Simulation summary

| crystal | symmetry | case | functional | remark | electron work function [eV] |
|---|---|---|---|---|---|
| Pt₂Zn₄AlSi | - | (112̄0)-oriented film, approximately 10 Å thick, indexed in the unit cell of the ordered structure | r²SCAN | - | 4.77 |
| Hf₂S₃Se | - | neutral Se monovacancy (V_Se) (site 2 of 2) in a sheet, calculated in a cell of 36 atoms | TASK | - | 4.41 |
| LiNbIrAl | #216 | (1 1 0) facet, 4.3 Å thick film | r²SCAN+SOC | - | 3.85 |
| SrMg₂In₆ | #71 | (1 0 0) facet, 6.7 Å thick film | WC | doubtful: the cells may differ in a second way, such as a distortion that only some of them made, so their differences needn't come from the stated change | 3.24 |
| Sc₂SbTe | #194 | (112̄0) facet, 8.2 Å thick film | HSE06 | - | 3.86 |
| Sc2HfP2 | P4/mbm | (101) surface, 12.7 Å film | r²SCAN | - | 3.65 |
| Sc2ZrGa2 | - | (101) film, about 12 Å thick (on the ordered crystal's own axes) | HSE06 | - | 3.47 |
| Au₂Ag₇ | #189 | (101̄0) facet, 6.9 Å thick film | HSE06 | doubtful | 4.63 |
| In3Sn | I4/mmm | (100) surface, 7.0 Å film | HSE06 | - | 4.20 |
| TiV3C2P2 | P3m1 | (11-20) surface, 6.1 Å film | PBEsol | - | 4.34 |
| Zr6AlAs2 | P-62m | (10-10) surface, 12.7 Å film | HSE06 | - | 3.31 |
| Pd₂Zn₅ | - | (100)-oriented film, ≈13 Å thick, Zn → Hg substitution at the outermost Zn sites | PBEsol | - | 4.51 |
| Sc₅RhAu₄ | #123 | (1 1 0) facet, 4.7 Å thick film | r²SCAN | - | 3.65 |
| V₃Mo | #71 | (0 1 0) facet, 12.8 Å thick film | SOGGA | - | 4.76 |
| Ti₃GaN | #127 | (1 0 0) facet, 11.3 Å thick film | HSE06 | - | 2.57 |
| Sc₂Ge | #129 | (1 0 0) facet, 10.1 Å thick film | r²SCAN+rVV10 | - | 3.34 |